First-principles data

## intermetallic NbW3 (space group Immm, orthorhombic)
OFR2 results
density of states within about 0.2 eV of the Fermi level: 0.378 states/eV per atom
mean Fermi velocity: 7.925 10⁵ m/s

## C3BrN (space group P2_1/m, monoclinic), P = 1 GPa
PET-MAD-S 1.6+D3(BJ) (machine-learned potential) results
volume: 17.4 Å³/atom

## MgCdSSe (space group P3m1)
GW (G0W0@PBE) results
calculated smallest direct gap: 2.886 eV

## intermetallic Ni3Pb (space group Pm-3m, cubic)
DFT-PBEsol results
lowest optical phonon at the zone centre (negative if imaginary): 113.0 cm⁻¹

## A15 Cr3Ge, -4.5% biaxial strain parallel to (111)
DFT-HSE06 results
volume: 10.9 Å³/atom

## NaZn2AlS4 (space group I-42m)
DFT-PBEsol results
static permittivity: 8.0

## potassium magnesium gold selenide (KMgAuSe2) (space group P2/c, monoclinic)
DFT-HSE06 results
calculated band gap: 2.98 eV

## Al3AsSb2 (space group I-4m2, tetragonal)
HLE16 results
mean electron mass: 0.11 m_e

## hafnium titanium rhodium arsenide (HfTi3Rh4As4) (space group P-43m, cubic)
DFT-r2SCAN results
mean electron mass: 0.63 m_e

## potassium zinc indium selenide (KZn2InSe4) (space group I222, orthorhombic)
GW (G0W0@HSE06) results
calculated band gap: 3.07 eV

## ZrAu (space group P4/nmm)
sX-LDA results
calculated band gap: 0.00 eV

## Hf3Ge3N8 (space group R-3m, rhombohedral), +1.5% biaxial strain parallel to (11-20)
DFT-PBEsol results
lowest optical phonon at the zone centre (negative if imaginary): 77.07 cm⁻¹
mean electronic relative permittivity: 8.872
long-wavelength refractive index (mean over directions): 2.979